Relaxed structures from a DFT study of the aqueous oxidation of the Ge-Si bond of Ge(SiH3)(OH)F-SiH3 (a cluster model of SiGe) by peracetic acid; 3 further explicit waters, multistep oxidation

They can include metastable forms and fragments. Learned potentials proposed many of the starting structures.

The reactants' complex (2 C, 1 F, 1 Ge, 17 H, 7 O and 2 Si atoms, singlet), relaxed in B3LYP-D4 in a continuum of water:
30
pbc="F F F"
O -0.913 -0.688 -1.322
Ge -0.764 1.066 -0.897
F -0.615 1.792 -2.576
Si -2.931 1.732 -0.09
Si 1.351 1.655 0.117
O -1.207 -2.373 0.652
O -1.566 -1.482 1.71
C -0.503 -0.98 2.379
C -0.955 -0.073 3.481
O 0.651 -1.22 2.086
O 2.326 -2.301 0.082
O 1.328 -1.599 -2.399
O 1.86 0.857 -3.604
H -1.121 -1.736 -0.133
H -3.071 3.194 -0.293
H -3.016 1.4 1.35
H -3.96 0.995 -0.862
H 1.765 2.948 -0.482
H 1.142 1.815 1.574
H 2.355 0.607 -0.165
H 2.323 -3.267 0.157
H -0.377 -0.305 4.387
H -0.722 0.96 3.178
H -2.03 -0.163 3.674
H 1.801 -1.8 -1.557
H 1.661 -1.996 0.735
H 1.696 -0.757 -2.751
H -0.08 -1.047 -1.758
H 1.02 1.303 -3.379
H 2.553 1.46 -3.295

The products' complex (2 C, 1 F, 1 Ge, 17 H, 7 O and 2 Si atoms, singlet), relaxed in B3LYP-D4 in a continuum of water:
30
pbc="F F F"
O 1.959 0.612 0.392
Ge 1.125 0.842 -1.171
F 2.495 1.304 -2.247
Si -0.634 2.445 -1.44
Si 1.425 -2.305 -1.835
O 0.765 -0.797 -1.752
O -1.076 -2.06 0.63
C -1.683 -1.04 0.063
C -2.702 -1.422 -0.967
O -1.411 0.13 0.34
O 1.504 2.63 2.087
O -0.836 1.387 2.725
O 0.992 -1.343 2.023
H 1.862 1.409 0.989
H -1.747 1.779 -2.147
H -0.061 3.529 -2.273
H -1.008 2.954 -0.107
H 0.338 -3.25 -2.182
H 2.469 -2.348 -2.889
H 2.036 -2.697 -0.542
H -0.997 0.856 1.911
H -3.348 -0.568 -1.204
H -2.164 -1.732 -1.878
H -3.298 -2.28 -0.625
H 0.626 2.262 2.369
H 1.298 3.464 1.638
H 1.4 -0.655 1.436
H -0.65 0.732 3.415
H 1.621 -2.081 2.022
H -0.301 -1.757 1.224

An intermediate (2 C, 1 F, 1 Ge, 17 H, 7 O and 2 Si atoms, singlet), relaxed in B3LYP-D4 in a continuum of water:
30
pbc="F F F"
O 2.288 0.975 -0.346
Ge 0.891 1.68 0.9
F 0.656 3.261 -0.047
Si 2.52 2.567 2.523
Si -1.026 -0.29 0.412
O -2.116 -1.547 -0.241
O -2.254 -2.625 0.715
C -3.537 -2.847 1.111
C -4.615 -1.967 0.571
O -3.683 -3.77 1.888
O 1.467 -0.327 -2.456
O -0.321 -2.423 -2.291
O 4.22 2.593 -1.098
H 1.947 0.467 -1.155
H 3.126 1.464 3.32
H 3.624 3.326 1.868
H 1.83 3.484 3.472
H 0.159 -1.127 0.688
H -1.775 0.177 1.594
H -1.138 0.468 -0.852
H 3.017 1.601 -0.65
H -5.576 -2.289 0.989
H -4.634 -2.026 -0.527
H -4.414 -0.919 0.838
H 0.83 -1.079 -2.362
H 1.042 0.286 -3.076
H -1.03 -2.258 -1.634
H 0.119 -3.23 -1.981
H 4.447 3.183 -0.36
H 3.937 3.189 -1.811

An intermediate (2 C, 1 F, 1 Ge, 17 H, 7 O and 2 Si atoms, singlet), relaxed in B3LYP-D4 in a continuum of water:
30
pbc="F F F"
O 1.273 -1.086 -1.177
Ge 0.573 -0.884 0.916
F -0.249 -0.562 2.579
Si -0.101 -3.186 0.886
Si 2.609 0.229 1.521
O -0.638 0.272 -0.017
O -1.296 1.217 0.831
C -0.832 2.474 0.674
C -1.558 3.419 1.582
O 0.067 2.774 -0.087
O -0.527 -2.285 -2.769
O 1.554 1.432 -2.023
O -2.588 -1.06 -1.465
H 0.637 -1.549 -1.791
H 0.252 -3.766 2.205
H 0.575 -3.939 -0.196
H -1.572 -3.228 0.699
H 3.545 0.321 0.376
H 2.252 1.584 2.006
H 3.231 -0.546 2.623
H 1.429 -0.181 -1.569
H -2.444 2.958 2.034
H -0.858 3.723 2.377
H -1.838 4.314 1.009
H -0.579 -3.246 -2.659
H -1.358 -1.926 -2.367
H 1.024 1.878 -1.324
H 2.449 1.792 -1.931
H -1.965 -0.52 -0.928
H -3.067 -0.422 -2.015

A reactant or product on its own (1 F, 1 Ge, 7 H, 2 O and 2 Si atoms, singlet), relaxed in B3LYP-D4 in a continuum of water:
13
pbc="F F F"
O 1.267 1.253 0.791
Ge 0.237 -0.205 0.688
F -0.52 -0.309 2.309
Si 1.155 -2.33 0.072
O -1.114 0.346 -0.324
Si -1.648 1.759 -0.996
H 2.138 1.082 1.186
H 0.045 -3.304 0.147
H 1.674 -2.18 -1.305
H 2.229 -2.63 1.043
H -2.939 1.463 -1.661
H -1.848 2.795 0.047
H -0.675 2.26 -1.997
